## orthorhombic WAs₂ [Cmc2₁, No. 36], (110) facet, 12.6 Å film
PBEsol results
work function: 3.71 eV

## Ba2CaWO6 [Fm-3m], (110) surface, 5.9 Å film
r2SCAN+rVV10 results
electron affinity: 2.06 eV

## MoTaSe₄, sheet
LDA results
ionization potential: 5.64 eV

## hexagonal TiSiO₄ [P6₃mc, No. 186]
PBEsol results
formation energy: -2.96 eV/atom

## tetragonal ordered Mg₀.₁₂₅Cd₀.₇₅Zn₀.₁₂₅Se [P-42m, No. 111], neutral cadmium vacancy (site 2 of 3), 32-atom cell, from the pure elements
TM results
remark: doubtful: it includes the strain energy of another functional's geometry
formation energy: 3.37 eV

## CdAt2 [R-3m]
r2SCAN+D3(BJ) results
remark: doubtful
electron effective mass: 0.14 m_e

## SrMoNiP2 [I-4m2], (100) surface, 7.8 Å film
HISS results
remark: doubtful: it includes the strain energy of another functional's geometry
surface energy: 1.40 J/m2

## tetragonal GaRh₂CaSi [P4/nmm, No. 129], (100) facet, 4.1 Å film
HISS results
work function: 3.93 eV